{"formula": "SnGe3Se4", "sg": "Pm", "xc": "rSCAN", "remark": "doubtful: it includes the strain energy of another functional's geometry", "E_f [eV/atom]": -0.24}
{"formula": "Ga3AlN3P", "sg": "P3m1, #156", "xc": "PET-MAD-S 1.6 (machine-learned potential)", "E_f [eV/atom]": -0.66}
{"formula": "CsCl-type CoSi", "sg": "Pm-3m, #221", "xc": "PW91", "E_f [eV/atom]": -0.34, "experiment": "CoSi (P213): formation enthalpy -100 kJ/mol (298 K)"}
{"formula": "TiPt3Se4Te4", "sg": "P3m1, #156", "xc": "LDA", "remark": "doubtful: it includes the strain energy of another functional's geometry", "E_f [eV/atom]": -0.39}
{"formula": "WMo3SeTe7", "case": "2D sheet", "xc": "PET-MAD-S 1.6 (machine-learned potential)", "remark": "doubtful: it includes the strain energy of another functional's geometry", "E_f [eV/atom]": -0.25}
{"formula": "NiAs-type MoN", "xc": "LAK", "E_f [eV/atom]": -0.39, "experiment": "MoN (phase not stated): formation enthalpy -70 kJ/mol"}
{"formula": "CdZnSSe", "sg": "P3m1, #156", "xc": "MACE-MPA-0 (machine-learned potential)", "E_f [eV/atom]": -0.65}
{"formula": "TaNbSe8", "sg": "P422, #89", "xc": "PBE", "E_f [eV/atom]": -0.53}
{"formula": "Cs2FBr", "sg": "R-3m, #166", "xc": "r2SCAN+D3(BJ)", "remark": "doubtful: it includes the strain energy of another functional's geometry", "E_f [eV/atom]": -2.49}
{"formula": "Ga2InB3P6", "sg": "P3m1", "xc": "rev-vdW-DF2", "E_f [eV/atom]": 0.17}
{"formula": "Hf2ZrWC4", "sg": "C2/m", "xc": "PBE", "E_f [eV/atom]": -0.74}
{"formula": "LaTaO4", "sg": "P-4m2, #115", "xc": "WC", "remark": "doubtful: it includes the strain energy of another functional's geometry", "E_f [eV/atom]": -2.98}
{"formula": "LaFe2Pb2", "sg": "I4/mmm, #139", "xc": "PBEsol", "E_f [eV/atom]": 0.12}
{"formula": "HfTa2Nb2C5", "sg": "R-3m, #166", "xc": "r2SCAN", "remark": "doubtful: it includes the strain energy of another functional's geometry", "E_f [eV/atom]": -0.82}
{"formula": "Br2Cl3F3", "sg": "Cm", "xc": "PBE+D3(BJ)", "E_f [eV/atom]": -0.56}
{"formula": "Sn3C", "sg": "P3m1", "xc": "PBEsol", "E_f [eV/atom]": 0.53}
{"formula": "HfNb3", "sg": "P-6m2", "xc": "LDA", "E_f [eV/atom]": 0.30}
{"formula": "Pb2ZrSnSe6", "sg": "Cm, #8", "xc": "MACE-MPA-0 (machine-learned potential)", "E_f [eV/atom]": -0.62}
{"formula": "HfSi5N8", "sg": "Pm", "xc": "PET-MAD-S 1.6 (machine-learned potential)", "E_f [eV/atom]": -1.26}
{"formula": "PbMgSSe", "sg": "R3m, #160", "xc": "PET-OMAD-S (machine-learned potential)", "E_f [eV/atom]": -0.78}
{"formula": "NiAgSn2Al2", "sg": "P-6m2, #187", "xc": "r2SCAN", "remark": "doubtful: it includes the strain energy of another functional's geometry", "E_f [eV/atom]": 0.16}
{"formula": "In3BN4", "sg": "Pm, #6", "xc": "revPBE", "remark": "doubtful: it includes the strain energy of another functional's geometry", "E_f [eV/atom]": 0.27}
{"formula": "TiNbSe4", "sg": "Cmmm", "xc": "MACE-MPA-0 (machine-learned potential)", "E_f [eV/atom]": -0.81}
{"formula": "AlGe2TaO6", "sg": "Fm-3m, #225", "xc": "PBE", "remark": "doubtful: it includes the strain energy of another functional's geometry", "E_f [eV/atom]": -1.89}